Within G0W0@ωB97X-D3(BJ)//ωB97X-D3(BJ), gaseous CrO2Br2 (name: dibromodioxochromium) (remark: not checked against measurements) is found to have a binding energy of occupied level 1 (counted from the highest, with levels of like energy grouped) of 11.0 eV, a binding energy of occupied level 2 (counted from the highest, with levels of like energy grouped) of 11.2 eV, a binding energy of occupied level 3 (counted from the highest, with levels of like energy grouped) of 11.5 eV, a binding energy of occupied level 4 (counted from the highest, with levels of like energy grouped) of 12.1 eV, a binding energy of occupied level 5 (counted from the highest, with levels of like energy grouped) of 12.8 eV and a binding energy of occupied level 6 (counted from the highest, with levels of like energy grouped) of 12.9 eV.
N on O's site in HfZrO4 (Pc) (on the O site with 2 Hf + 1 Zr neighbours at a mean 2.11 Å, net spin 1 μB at charge 0 and 0 μB at charge -1, in a metastable form at charge -1) was studied in HISS (remark: one charge is never the lowest (negative U); such barriers missed their lab check, and real ones can be far lower), where its classical capture barrier from the configuration-coordinate curves (electron capture at charge 0) equals 1.05 eV and its Marcus capture barrier (electron capture at charge 0) equals 0.90 eV.
Within DFT-r2SCAN, Sb solute in tantalum carbide (TaC) (Fm-3m) (chemical potentials bounded by the elemental phases or spontaneous vacancy formation, competing compounds not considered) (remark: this method missed its lab check) is found to have an equilibrium activation energy of diffusion by Ta vacancies, from its most stable site (Ta-rich) of 7.67 eV and an equilibrium activation energy of diffusion by Ta vacancies, from its most stable site (C-rich) of 7.04 eV.
Hf on Si's site next to a vacancy of N in beta-Si3N4 (P63/m) (charge 0, spin 1/2, on the N site with 3 Si at a mean 1.73 Å, about Cs symmetry, nucleus: N with 3 Si at 1.72 to 1.75 Å, 3.52 Å from the atom with the most spin, mean of 2 alike) was studied in PBEsol on HSE06 geometries, where its isotropic ¹⁴N hyperfine coupling a equals 10.5 MHz, its axial ¹⁴N hyperfine coupling b (A∥ = a + 2b) equals 2.02 MHz, its quadrupole coupling eQVzz/h of ¹⁴N equals -2.07 MHz and its net spin on the atom (in its Voronoi cell) equals 0.041 electrons.
Within DFT-r2SCAN, an O atom (bonded to 1 Ga and 2 Zn; to 1 Ga and 3 Zn without the defect; 2.80 Å from the defect) at interstitial H (charge +1; as a hydroxyl; nearest metals Zn at 2.4 Å, Zn at 2.5 Å, Ga at 2.6 Å, Zn at 2.7 Å and Ga at 3.4 Å) in amorphous gallium zinc oxide with an atomic Ga:Zn ratio of 1:2 (remark: such values missed their lab check; a learned potential made the glass; includes a lasting rearrangement of the glass) is found to have a quadrupole coupling C_Q of ¹⁷O of -3.52 MHz and a field-gradient asymmetry η of 0.86.
A Ga atom (bonded to 4 O; 2.75 Å from the defect) at interstitial H (charge +1; as a hydroxyl; nearest metals Ga at 2.6 Å, Ga at 2.6 Å, Ga at 2.7 Å, Ga at 3.1 Å and In at 3.3 Å) in amorphous In-Ga oxide (In:Ga = 1:2) was studied in DFT-r2SCAN (remark: such values missed their lab check; a learned potential made the glass; includes a lasting rearrangement of the glass; the sign means little, as η is near 1), where its quadrupole coupling C_Q of ⁷¹Ga equals -20.0 MHz and its field-gradient asymmetry η equals 0.97.
Within DFT-r2SCAN, an H atom (of a hydroxyl; nearest O at 0.964 and 2.70 Å; its O has Ga at 1.98 Å (which has 6 O), In at 2.23 Å (7 O)) at interstitial H (charge -1; as a hydroxyl; nearest metals Ga at 2.6 Å, In at 2.7 Å, Ga at 2.8 Å, Ga at 3.1 Å and Ga at 3.2 Å) in amorphous indium gallium oxide with an atomic In:Ga ratio of 1:5 (remark: such values missed their lab check, which had only other elements; a learned potential made the glass; metals trap two of the electrons, and in HSE06 such forms are almost never as stable as charge +1; includes a lasting rearrangement of the glass) is found to have a quadrupole coupling C_Q of ²H of 0.309 MHz and a field-gradient asymmetry η of 0.05.
Within PBE0-D3(BJ)/SMD//B3LYP-D4, Ge-Si bond oxidation in an aqueous medium with ClO⁻ as the oxidant (SiGe represented by a Ge(SiH$_{3}$)$_{3}$-SiH$_{3}$ cluster) (+3 explicit H2O, 1 M etchant, 1-step oxidation, alternative to the lowest route found) (remark: this method missed its lab check; only the oxidant's O transfer was searched, and its Cl transfer may be much faster; ωB97M-V's barriers for Ge and SiGe are far above those from measured etch rates) is found to have a Gibbs energy barrier at 25 °C (largest rise from the reactants or any minimum reached first) of 58.7 kJ/mol.
Cl$_\text{O}$-Mg$_\text{Al}$ in alpha-Al$_{2}$O$_{3}$ (charge +1, spin 1/2, about C1 symmetry, nucleus: Al with 5 O at 1.77 to 2.02 Å and 1 Cl at 2.26 Å, 2.02 Å from the atom with the most spin) was studied in PBEsol on HSE06 geometries (remark: this charge is never the stable one), where its net spin on the atom (in its Voronoi cell) equals -0.003 electrons.
Within ωB97M-V/SMD//B3LYP-D4 with 12 explicit outer waters, the aqueous half-reaction [WOF5(OH)]²⁻ + e⁻ ⇌ [WOF5(OH)]³⁻ (remark: the method's mean absolute error on like measurements is 0.19 V) is found to have a standard reduction potential vs SHE of -1.13 V.
Nb on Rh's site in RhSi (Pnma) was studied in DFT-r2SCAN, where its Bader charge of Nb equals 1.14 e, its magnetic moment of Nb equals 0 μB, its relaxation volume equals 6.9 Å³, its shortest Nb-Si distance equals 2.53 Å and its shortest Nb-Rh distance equals 2.72 Å.
Within DFT (LDA), a 6-layer stack of MoS2 in AbA BcB AbA CaC AbA BcB stacking (sites lettered from the bottom, anions in capitals) (remark: not checked against measurements) is found to have a lattice constant (fixed at the lone layer's) of 3.120 Å, an electrostatic potential step (vacuum above minus below) of -86.2 mV and an out-of-plane 2D polarization (positive upward) of -0.763 pC/m.
An ordered monolayer of the thiol C6HF5S (R-SH → RS* + ½ H2, R = pentafluorophenyl) on bare Ag(111) surface (coverage 3.97 molecules nm⁻², 2 per surface cell) was studied in rev-vdW-DF2 (remark: not checked against measurements; without the metal adatoms that real thiolates bind), where its reaction energy per molecule (from the uncoated surface and the gas, negative if favourable) equals -0.93 eV and its reaction energy per area (from the uncoated surface and the gas, negative if favourable) equals -3.7 eV/nm².
Within r2SCAN ΔSCF on r2SCAN+rVV10 geometries, an O atom (in CO; bonded to C, and to W of the surface) of the adsorbed product of the step Ni(CO)4 → Ni(CO)3* + CO* on clean W(110) surface (surface coverage 0.88 nm⁻²) (remark: its lab check passed, but had no case like this; the product may have lower forms) is found to have a core-level O 1s binding energy (from the Fermi level, calibrated to one measured line) of 530.99 eV.
cleavage of AlCl3F* into AlCl3* + F* on a D0₂₃ ZrAl3(110) slab terminated by Al was studied in r2SCAN+rVV10//rev-vdW-DF2 (remark: this method puts whole depositions too far uphill), where its reaction energy (each species adsorbed separately) equals -0.17 eV.
An O atom (neighbours Ga at 1.84 Å (which has 4 O), In at 2.11 Å (3 O), In at 2.13 Å (5 O); 1.97 Å from the defect) at an O vacancy with one H 3.4 Å away (charge -1; as H on metal; the missing O was bonded to 3 In and 1 Ga; the metals nearest to the vacant site are In at 1.5 Å, In at 2.0 Å, Ga at 2.2 Å, In at 3.3 Å and Ga at 3.6 Å) in amorphous indium gallium oxide with an atomic In:Ga ratio of 1:1 was studied in LAK ΔSCF on r2SCAN geometries (remark: not checked against measurements; a learned potential made the glass; metals trap two of the electrons, and in HSE06 such forms are almost never as stable as charge +1; without the cell's charged background, about 0.2 eV higher per unit of positive charge), where its core-level O 1s binding-energy shift (relative to its element's mean in the defect-free film) equals -0.33 eV.